First-principles data

C1 S1 Si1 Zn1 [No. 160], 2D sheet, number of layers: 3
functional: PBE+D3(BJ)
electronic DOS in a window of about ±0.2 eV centered on the Fermi energy: 0.234 states/eV per atom

Fe2 Mn1 Ni1 [No. 47]
functional: PBE
remark: doubtful
electronic DOS in a window of about ±0.2 eV centered on the Fermi energy: 0.926 states/eV per atom
⟨v_F⟩: 2.940 10⁵ m/s
electron spin polarization in an energy window around E_F: -14.72 %
largest atomic spin magnetic moment: 2.185 Bohr magnetons

nickel hydride, thin (001)-oriented layer, around 7 angstroms thick, outermost nickel swapped out for vanadium
functional: PBE
electronic DOS in a window of about ±0.2 eV centered on the Fermi energy: 0.692 states/eV per atom

TiVGe4 [F222], (110) surface, 6.4 Å film
functional: PBEsol
electronic DOS in a window of about ±0.2 eV centered on the Fermi energy: 0.601 states/eV per atom

CoNiB [Ima2], (010) surface, 7.4 Å film
functional: r²SCAN
electronic DOS in a window of about ±0.2 eV centered on the Fermi energy: 0.582 states/eV per atom
electron spin polarization in an energy window around E_F: -53.61 %
largest atomic spin magnetic moment: 1.661 Bohr magnetons

Mo1 Ta1 W2 [No. 35]
functional: LDA
electronic DOS in a window of about ±0.2 eV centered on the Fermi energy: 0.391 states/eV per atom
⟨v_F⟩: 7.410 10⁵ m/s

hcp Pb [P63/mmc], (10-10) surface, 9.0 Å film
functional: rev-vdW-DF2
electronic DOS in a window of about ±0.2 eV centered on the Fermi energy: 0.651 states/eV per atom

gallium antimonide [No. 119]
functional: PBEsol
electronic DOS in a window of about ±0.2 eV centered on the Fermi energy: 0.396 states/eV per atom
⟨v_F⟩: 12.05 10⁵ m/s

Ge1 Pd2 Si1 [No. 31], (100) surface plane, 6.9 Å thick
functional: PBEsol
electronic DOS in a window of about ±0.2 eV centered on the Fermi energy: 0.374 states/eV per atom

iron [No. 225]
functional: PBEsol
remark: doubtful
electronic DOS in a window of about ±0.2 eV centered on the Fermi energy: 1.604 states/eV per atom
⟨v_F⟩: 3.785 10⁵ m/s

C2 Nb1 Ta1 [No. 187], (11-20) surface plane, 7.3 Å thick
functional: PBE
electronic DOS in a window of about ±0.2 eV centered on the Fermi energy: 0.511 states/eV per atom

3R-TaS2 [R3m]
functional: LDA
electronic DOS in a window of about ±0.2 eV centered on the Fermi energy: 0.746 states/eV per atom
⟨v_F⟩: 2.770 10⁵ m/s

C1 Mo1 Ti1 [No. 156]
functional: PBEsol
electronic DOS in a window of about ±0.2 eV centered on the Fermi energy: 0.650 states/eV per atom
⟨v_F⟩: 2.003 10⁵ m/s

Y3Ag2, (100) film, about 8 Å thick, with Au for the outermost Ag
functional: PBEsol
electronic DOS in a window of about ±0.2 eV centered on the Fermi energy: 1.330 states/eV per atom

elemental silver [No. 225], (111) surface plane, 21.5 Å thick
functional: LDA
electronic DOS in a window of about ±0.2 eV centered on the Fermi energy: 0.293 states/eV per atom

Co2 Fe1 Pt1 [No. 12], (010) surface plane, 7.7 Å thick
functional: r²SCAN
electronic DOS in a window of about ±0.2 eV centered on the Fermi energy: 0.872 states/eV per atom
electron spin polarization in an energy window around E_F: -73.33 %
largest atomic spin magnetic moment: 3.148 Bohr magnetons

Cu1 Ni1 [No. 187]
functional: PBEsol
remark: doubtful
electronic DOS in a window of about ±0.2 eV centered on the Fermi energy: 0.824 states/eV per atom
electron spin polarization in an energy window around E_F: -22.55 %
largest atomic spin magnetic moment: 0.179 Bohr magnetons

Se4 Sn1 Ti1 [No. 12], 2D sheet, number of layers: 2
functional: PBE+D3(BJ)
electronic DOS in a window of about ±0.2 eV centered on the Fermi energy: 0.219 states/eV per atom

aluminum arsenide, thin (11-20)-oriented layer, around 9 angstroms thick, outermost arsenic swapped out for nitrogen
functional: PBEsol
electronic DOS in a window of about ±0.2 eV centered on the Fermi energy: 0.506 states/eV per atom

Hf2 N3 Ti1 [No. 12], (100) surface plane, 13.2 Å thick
functional: vdW-DF-cx
remark: doubtful
electronic DOS in a window of about ±0.2 eV centered on the Fermi energy: 0.353 states/eV per atom

NbW [Cmmm]
functional: WC
electronic DOS in a window of about ±0.2 eV centered on the Fermi energy: 0.584 states/eV per atom
⟨v_F⟩: 7.948 10⁵ m/s

TaMo3N4, (10-10) film, about 7 Å thick, with As for the outermost N
functional: PBE
electronic DOS in a window of about ±0.2 eV centered on the Fermi energy: 0.629 states/eV per atom

copper aluminium diselenide [No. 38], 2D sheet, 1L
functional: rev-vdW-DF2
electronic DOS in a window of about ±0.2 eV centered on the Fermi energy: 0.199 states/eV per atom

Al5 Cu3 Ni2 [No. 123], (110) surface plane, 8.3 Å thick
functional: PBE
electronic DOS in a window of about ±0.2 eV centered on the Fermi energy: 0.367 states/eV per atom

Fe2 In1 Sb1 [No. 4], (100) surface plane, 10.0 Å thick
functional: PBEsol
electronic DOS in a window of about ±0.2 eV centered on the Fermi energy: 0.767 states/eV per atom
electron spin polarization in an energy window around E_F: -37.20 %
largest atomic spin magnetic moment: 2.303 Bohr magnetons

C3 Hf1 Nb1 Ta1 [No. 44], (010) surface plane, 4.5 Å thick
functional: PBEsol
electronic DOS in a window of about ±0.2 eV centered on the Fermi energy: 0.388 states/eV per atom

As1 Cu1 Si1 Zr1 [No. 129], (100) surface plane, 7.3 Å thick
functional: PBEsol
electronic DOS in a window of about ±0.2 eV centered on the Fermi energy: 0.514 states/eV per atom

Mn3Sn [P63/mmc], (0001) surface, 8.5 Å film
functional: PBEsol
electronic DOS in a window of about ±0.2 eV centered on the Fermi energy: 1.127 states/eV per atom
electron spin polarization in an energy window around E_F: -5.08 %
largest atomic spin magnetic moment: 2.700 Bohr magnetons

Mo2 W1 [No. 69], (100) surface plane, 4.7 Å thick
functional: PBE
electronic DOS in a window of about ±0.2 eV centered on the Fermi energy: 1.450 states/eV per atom

Cu3 Sn1 [No. 194], (0001) surface plane, 4.3 Å thick
functional: r²SCAN
electronic DOS in a window of about ±0.2 eV centered on the Fermi energy: 0.501 states/eV per atom

C1 Nb1 P1 Ta1 [No. 187], (11-20) surface plane, 8.1 Å thick
functional: PBEsol
remark: doubtful: the cells may differ in a second way, such as a distortion that only some of them made, so their differences needn't come from the stated change
electronic DOS in a window of about ±0.2 eV centered on the Fermi energy: 0.386 states/eV per atom

hexagonal close-packed nickel, (0001) surface plane, 10.0 Å thick
functional: PBE
electronic DOS in a window of about ±0.2 eV centered on the Fermi energy: 1.943 states/eV per atom
electron spin polarization in an energy window around E_F: -82.58 %
largest atomic spin magnetic moment: 0.694 Bohr magnetons